r2SCAN run on Ba2GeBi5 (space group I4mm), neutral bismuth vacancy (5-fold site), 32-atom cell finished: average outward displacement of the defect's nearest neighbors = 0.213 Å, largest displacement magnitude among host-lattice atoms = 0.652 Å
r2SCAN run on TaMo7 (space group P4/mmm), neutral molybdenum vacancy (site 1 of 4), 32-atom cell finished: average outward displacement of the defect's nearest neighbors = -0.016 Å, largest displacement magnitude among host-lattice atoms = 0.023 Å
r2SCAN run on ZrTi2Al5 (space group C2/m), neutral aluminum vacancy (next to 6 Al, 4 Ti and 2 Zr), 32-atom cell finished: average outward displacement of the defect's nearest neighbors = -0.007 Å, largest displacement magnitude among host-lattice atoms = 0.046 Å
r2SCAN run on La4BiTe7 (space group P-4m2), neutral lanthanum vacancy (next to 9 Te), 24-atom cell finished: average outward displacement of the defect's nearest neighbors = 0.018 Å, largest displacement magnitude among host-lattice atoms = 0.142 Å
r2SCAN run on Ca3Ag2Zn (space group Cmmm), neutral Ag vacancy, 24-atom cell finished: average outward displacement of the defect's nearest neighbors = 0.002 Å, largest displacement magnitude among host-lattice atoms = 0.037 Å
r2SCAN run on ordered Sc0.375Ga0.375Al0.25N (space group P-4), neutral nitrogen vacancy (next to 1 Al, 2 Ga and 1 Sc), 32-atom cell finished: average outward displacement of the defect's nearest neighbors = -0.037 Å, largest displacement magnitude among host-lattice atoms = 0.139 Å
r2SCAN run on Hf7TaC6N2 (space group Cm), neutral hafnium vacancy (site 6 of 7), 48-atom cell finished: average outward displacement of the defect's nearest neighbors = 0.106 Å, largest displacement magnitude among host-lattice atoms = 0.118 Å
r2SCAN+D3(BJ) run on W3VS5Se3 (space group P3m1), neutral sulfur vacancy (site 5 of 5), 36-atom cell finished: average outward displacement of the defect's nearest neighbors = -0.024 Å, largest displacement magnitude among host-lattice atoms = 0.038 Å
HSE06 run on NaTl2AlF6 (space group Fm-3m), neutral aluminum vacancy, 40-atom cell finished: average outward displacement of the defect's nearest neighbors = 0.355 Å, largest displacement magnitude among host-lattice atoms = 1.120 Å
r2SCAN run on In2Al5P2As5 (space group Cm), neutral phosphorus vacancy (next to 4 Al), 42-atom cell finished: average outward displacement of the defect's nearest neighbors = -0.112 Å, largest displacement magnitude among host-lattice atoms = 0.424 Å
r2SCAN run on ordered In0.625Al0.375As0.75Sb0.25 (space group P1), neutral antimony-on-indium antisite (site 5 of 5), 32-atom cell finished: average outward displacement of the defect's nearest neighbors = 0.128 Å, largest displacement magnitude among host-lattice atoms = 0.231 Å
r2SCAN run on MgCo (space group Fd-3m), neutral cobalt-on-magnesium antisite, 24-atom cell finished: average outward displacement of the defect's nearest neighbors = -0.039 Å, largest displacement magnitude among host-lattice atoms = 0.093 Å
r2SCAN run on BaCo2P2O8 (space group R-3), neutral phosphorus-on-cobalt antisite, 52-atom cell finished: average outward displacement of the defect's nearest neighbors = 0.102 Å, largest displacement magnitude among host-lattice atoms = 0.354 Å
r2SCAN run on ZrV4Mo (space group F-43m), neutral Zr vacancy, 24-atom cell (remark: doubtful: the result may have an error that comes from the set-up or the analysis) finished: average outward displacement of the defect's nearest neighbors = -0.016 Å
r2SCAN run on TiTa3V8 (space group P3m1), neutral tantalum vacancy (next to 1 Ta, 3 Ti and 12 V), 36-atom cell finished: average outward displacement of the defect's nearest neighbors = 0.056 Å, largest displacement magnitude among host-lattice atoms = 0.094 Å
r2SCAN run on SrPt2GaGe (space group P4/nmm), neutral platinum vacancy (4-fold site), 30-atom cell finished: average outward displacement of the defect's nearest neighbors = -0.044 Å, largest displacement magnitude among host-lattice atoms = 0.123 Å
r2SCAN run on PbNbO3 (space group Pm-3m), neutral lead vacancy, 40-atom cell finished: average outward displacement of the defect's nearest neighbors = 0.057 Å, largest displacement magnitude among host-lattice atoms = 0.057 Å
r2SCAN run on PtCu2Al (space group I-4m2), neutral copper-on-platinum antisite, 32-atom cell finished: average outward displacement of the defect's nearest neighbors = -0.037 Å, largest displacement magnitude among host-lattice atoms = 0.099 Å
r2SCAN run on HfTa7C8 (space group P2/m), neutral hafnium-on-tantalum antisite (site 1 of 5), 32-atom cell finished: average outward displacement of the defect's nearest neighbors = 0.030 Å, largest displacement magnitude among host-lattice atoms = 0.031 Å
HSE06 run on BaSrGeO4 (space group P2_1/m), neutral oxygen vacancy (site 3 of 3), 28-atom cell finished: average outward displacement of the defect's nearest neighbors = -0.266 Å, largest displacement magnitude among host-lattice atoms = 0.335 Å
HSE06 run on Rb2LaBiS4 (space group P2/m), neutral sulfur vacancy (next to 2 Bi and 1 La), 32-atom cell finished: average outward displacement of the defect's nearest neighbors = -0.091 Å, largest displacement magnitude among host-lattice atoms = 0.301 Å
r2SCAN run on SnCr2Te4 (space group I4_1/amd), neutral tin vacancy, 28-atom cell finished: average outward displacement of the defect's nearest neighbors = -0.088 Å, largest displacement magnitude among host-lattice atoms = 0.109 Å
r2SCAN run on InGa3As3Sb (space group R3m), neutral In vacancy, 32-atom cell finished: average outward displacement of the defect's nearest neighbors = -0.435 Å, largest displacement magnitude among host-lattice atoms = 0.516 Å
r2SCAN run on antiperovskite Ca3GeN, neutral nitrogen vacancy, 35-atom cell finished: average outward displacement of the defect's nearest neighbors = 0.165 Å, largest displacement magnitude among host-lattice atoms = 0.166 Å
r2SCAN run on TiTaNb3 (space group P-1), neutral titanium-on-niobium antisite (next to 4 Nb, 2 Ta and 2 Ti), 30-atom cell finished: average outward displacement of the defect's nearest neighbors = 0.022 Å, largest displacement magnitude among host-lattice atoms = 0.049 Å
r2SCAN run on Sr3Ti2AlO9 (space group P-3m1), neutral oxygen vacancy (next to 1 Al and 1 Ti), 45-atom cell finished: average outward displacement of the defect's nearest neighbors = 0.207 Å, largest displacement magnitude among host-lattice atoms = 0.265 Å
HSE06 run on Y4Al4O11 (space group Pm), neutral Al vacancy (5-fold site), 38-atom cell finished: average outward displacement of the defect's nearest neighbors = 0.105 Å, largest displacement magnitude among host-lattice atoms = 0.294 Å
r2SCAN run on Ag2HgBr4 (space group I-42m), neutral bromine-on-mercury antisite, 35-atom cell finished: average outward displacement of the defect's nearest neighbors = 0.359 Å, largest displacement magnitude among host-lattice atoms = 0.597 Å
r2SCAN run on Mn2AgAl3 (space group P4/mmm), neutral Al-on-Mn antisite, 24-atom cell finished: average outward displacement of the defect's nearest neighbors = 0.040 Å, largest displacement magnitude among host-lattice atoms = 0.074 Å
r2SCAN run on Ti2PdSi2 (space group P4/mbm), neutral palladium vacancy, 30-atom cell finished: average outward displacement of the defect's nearest neighbors = -0.103 Å, largest displacement magnitude among host-lattice atoms = 0.104 Å
r2SCAN run on Hg2AsCl2 (space group C2/m), neutral chlorine vacancy (site 2 of 3), 40-atom cell (remark: doubtful: a label or description may not fit the structure that was computed) finished: average outward displacement of the defect's nearest neighbors = 0.282 Å
r2SCAN run on Sr2ScSbO6 (space group I4/m), neutral antimony-on-strontium antisite, 30-atom cell finished: average outward displacement of the defect's nearest neighbors = 0.042 Å, largest displacement magnitude among host-lattice atoms = 0.328 Å